crystal  space group  system  method  remark  result
TaMo4  I4/m  -  r²SCAN  -  magnetic moment 0.00 μB per atom
Sc2Zr4GaC4Br  P63/mmc  -  r²SCAN  -  ΔEf -1.03 eV atom⁻¹
Zn3MgTeS3  P3m1, no. 156  -  r2SCAN+rVV10  -  V/N 22.2 Å3/atom
Tl3Zr6N4 (thallium zirconium nitride)  P6_3/mmc, no. 194  -  r²SCAN  -  magnetic moment 0.00 μB per atom
Cu15Sb4BTe20  P-4, no. 81  -  r²SCAN  -  ρ_calc 6.16 g cm⁻³; decomposition energy ΔEd (compound minus competing phases) 38 meV per atom; cohesive energy (E_coh) 3.06 eV atom⁻¹; DOS(EF) 0.41 per eV per atom
Ca3SnTe4 (calcium tin telluride)  Pm-3m, no. 221  -  HSE06  -  computed lowest direct bandgap 0.70 eV; computed band-gap energy (incl. SOC) 0.36 eV
Pb15NiS32 (lead nickel sulfide)  I4, no. 79  -  HSEsol  -  ρ_calc 6.34 g cm⁻³; decomposition energy ΔEd (compound minus competing phases) 55 meV per atom
PrFeSi (praseodymium iron silicide)  P4/nmm, no. 129  -  r²SCAN  -  shear modulus G 37 GPa; elastic modulus (E) 95 GPa
(10-11) intermetallic Pt3AuPb4 surface  P-3m1, no. 164  -  r²SCAN  -  E_surf 0.70 J/m²
AlSc2MgO5F  R3m, no. 160  -  HSE06+D3  -  computed electronic band gap 5.99 eV
Cr5Mn2SbO12  P-1, no. 2  -  r2SCAN+U  -  maximum on-site magnetic moment 4.10 μB; μ_0M_s 0.00 T; E(lowest non-FM order) − E(FM) -44 meV per magnetic atom
orthorhombic CoMnGe  -  -  r²SCAN  -  magnitude of the spin polarization at the Fermi level 84 %
LaGeAsO6  P312, no. 149  -  r²SCAN  -  ΔEf -2.30 eV atom⁻¹
Y2CuAl  Amm2  (001) surface  r²SCAN  -  E_surf 0.90 J/m²
CaRu2O6 (calcium ruthenium oxide)  P-31m, no. 162  (10-12) face  r²SCAN  -  E_surf 0.95 J/m²
Na7O3(OH)  R3m  (0001) surface  r²SCAN  may be polar  E_surf 0.46 J/m²
Al2Ga2TcRe3Si4  P4mm, no. 99  -  r²SCAN  -  computed electronic band gap 0.40 eV
Sr3PoO6  P2_1/c, no. 14  -  r²SCAN  -  shear modulus G 49 GPa; elastic modulus (E) 127 GPa
K2MgZnAs2 (potassium magnesium zinc arsenide)  Ibam, no. 72  -  r2SCAN+rVV10  -  magnetic moment 0.00 μB per atom
alpha-V2O5  Pmmn, no. 59  -  G₀W₀@r2SCAN  -  computed direct bandgap Eg,dir (G0W0 with SOC) 3.70 eV; computed Eg,dir − Eg (G0W0+SOC) 0.32 eV
CsBa16O16  Cmmm  -  GGA-PBEsol  -  computed electronic band gap 0.00 eV
CsFeTi2O6 (cesium iron titanium oxide)  Immm, no. 71  -  a learned potential, on slabs that it relaxed and DFT didn't  -  area-weighted surface energy of the Wulff shape (MLIP-relaxed slabs, no DFT relaxation) 0.73 J/m²; percentage area of the dominant form in the equilibrium habit, from slabs optimised with a machine-learned interatomic potential and not DFT 29 %; flatness of the Wulff construction from slabs optimized with a machine-learned interatomic potential and not with DFT 1.58; equilibrium crystal shape (ECS) elongation from MLFF-relaxed slabs without DFT relaxation 1.25; Wulff shape sphericity (MLIP-relaxed slabs, no DFT relaxation) 0.88
PbV2O7 (lead vanadium oxide)  R-3c, no. 167  -  r2SCAN+U  -  ρ_calc 3.97 g cm⁻³
Ta3InCdHgTl2O14  P-1, no. 2  -  G₀W₀@r2SCAN  -  computed QP gap at the G0W0 level 2.14 eV
Li2Ba2SrCaSi2N6  C2/c  -  r²SCAN  -  V/N 14.8 Å3/atom
Mn2Li3SiTe6  C2, no. 5  -  r²SCAN  -  ρ_calc 4.25 g cm⁻³; cohesive energy (E_coh) 3.07 eV atom⁻¹; DOS(EF) 0.368 per eV per atom
CoNi3Si4  R3  -  r²SCAN  -  ΔEf -0.41 eV atom⁻¹
PtGaSe (platinum gallium selenide)  P2_1/c, no. 14  -  r²SCAN  -  shear modulus G 59 GPa; elastic modulus (E) 152 GPa
β-TeO2  Pbca  -  HSE06+D3  -  magnetic moment 0.00 μB per atom
Co3InSnS2  R-3m  -  r²SCAN  -  V/N 15.4 Å3/atom
Ba2AcAlO5 (barium actinium aluminum oxide)  I4/mcm, no. 140  (101) face  r²SCAN  perhaps lowered by a distortion  E_surf 0.90 J/m²
Be18Zr19Te18 (beryllium zirconium telluride)  Pmm2, no. 25  -  r2SCAN+rVV10  -  magnetic moment 0.00 μB per atom